Simulation summary

At the r2SCAN+U level, CoSnTeO6 (P-31c, trigonal) (at 300 K) shows an a-axis lattice thermal conductivity of a single 100 nm grain of 5.9 W m-1 K-1, a phonon thermal conductivity in the b direction inside one 100 nm grain of 5.9 W m-1 K-1 and a lattice thermal conductivity along the c axis within a single 100 nm grain of 4.3 W m-1 K-1.

According to r2SCAN+U, CrMoF6 (R-3, rhombohedral) (at 600 K) has an a-axis lattice thermal conductivity of a single 100 nm grain of 3.8 W m-1 K-1, a phonon thermal conductivity in the b direction inside one 100 nm grain of 3.8 W m-1 K-1 and a lattice thermal conductivity along the c axis within a single 100 nm grain of 5.4 W m-1 K-1.

At the r²SCAN level, Fe(IO3)3 (P63) (at 600 K) shows an a-axis lattice thermal conductivity of a single 100 nm grain of 0.95 W m-1 K-1, a phonon thermal conductivity in the b direction inside one 100 nm grain of 0.95 W m-1 K-1 and a lattice thermal conductivity along the c axis within a single 100 nm grain of 0.77 W m-1 K-1.

At the r²SCAN level, AgAlSiS4 (I-4, tetragonal) (at 600 K) shows an a-axis lattice thermal conductivity of a single 100 nm grain of 0.94 W m-1 K-1, a phonon thermal conductivity in the b direction inside one 100 nm grain of 0.94 W m-1 K-1 and a lattice thermal conductivity along the c axis within a single 100 nm grain of 1.0 W m-1 K-1.

At the r2SCAN+U level, K2NiO2 (I4/mmm, tetragonal) (at 300 K) shows an a-axis lattice thermal conductivity of a single 100 nm grain of 2.5 W m-1 K-1, a phonon thermal conductivity in the b direction inside one 100 nm grain of 2.5 W m-1 K-1 and a lattice thermal conductivity along the c axis within a single 100 nm grain of 4.0 W m-1 K-1.

At the r²SCAN level, Ba3CaRu2O9 (P-3m1) (at 300 K) shows an a-axis lattice thermal conductivity of a single 100 nm grain of 3.1 W m-1 K-1, a phonon thermal conductivity in the b direction inside one 100 nm grain of 3.1 W m-1 K-1 and a lattice thermal conductivity along the c axis within a single 100 nm grain of 2.6 W m-1 K-1.

According to r²SCAN, MgPd3O6 (Cmmm, orthorhombic) (at 300 K) has an a-axis lattice thermal conductivity of a single 100 nm grain of 12 W m-1 K-1, a phonon thermal conductivity in the b direction inside one 100 nm grain of 10 W m-1 K-1 and a lattice thermal conductivity along the c axis within a single 100 nm grain of 17 W m-1 K-1.

At the r²SCAN level, CuMnIn4S8 (R3m, rhombohedral) (at 600 K) (remark: metallic, and in good metals electrons carry most of the heat; the lattice part leaves out scattering by electrons, so may be too high) shows an a-axis lattice thermal conductivity of a single 100 nm grain of 1.3 W m-1 K-1, a phonon thermal conductivity in the b direction inside one 100 nm grain of 1.3 W m-1 K-1 and a lattice thermal conductivity along the c axis within a single 100 nm grain of 1.3 W m-1 K-1.